## ordered Hf₀.₅Zr₀.₅As₀.₅P₀.₅ in R3m
PET-OMat-S (machine-learned potential) results
K_0: 130 GPa

## CsPbBr₃ in Cmcm
r2SCAN results
mass density: 4.957 g/cm^3
average distance from each atom to its closest neighbor: 3.162 Å
unit cell dimension a: 4.512 Å
cell length b: 14.82 Å
unit-cell parameter c: 11.62 Å
average bond length from Br to its 2 closest atoms: 3.048 Å
experiment: CsPbBr3 (orthorhombic, Pnma): density 4.86 g/cm³